First-principles data

LDA run on (010)-oriented monoclinic GeNi₂Si surface (No. 11), 6.7 Å film finished: average DOS within approximately ±0.2 eV of the Fermi level = 0.423 states/eV per atom
optB88-vdW run on WSSe (P-3m1) finished: CBM effective mass = 0.52 m_0
LDA run on TaZrS4 (P2/m) finished: average DOS within approximately ±0.2 eV of the Fermi level = 0.346 states/eV per atom
LDA run on (100)-oriented orthorhombic GeSi surface (No. 53), 7.9 Å film, hydrogen-capped finished: E_vac − E_CBM = 3.67 eV
GGA-PBEsol run on orthorhombic NbO₈Ta₂V (No. 21) finished: mean separation ⟨d⟩ between tantalum and its 6 closest neighbors = 1.997 angstrom
PW91 run on pyrite-type Se₂Zn (No. 205), I-on-Se substitution (ISe), 1 in 16 (remark: doubtful: it includes the strain energy of another functional's geometry) finished: ΔE_sub = 0.61 eV
HSE run on monoclinic BiSb₃Se₆ (No. 8), neutral Bi antisite on the Sb site (BiSb) (site 3 of 3), 30-atom cell finished: calculated widest DOS gap near the Fermi level EF = 0.448 eV, calculated HOMO-LUMO gap = 0.448 eV
LDA run on rhombohedral SSe₃Sn₂ (No. 166) (remark: doubtful: the gap is so narrow that the bands may be inverted) finished: CBM effective mass = 0.28 m_0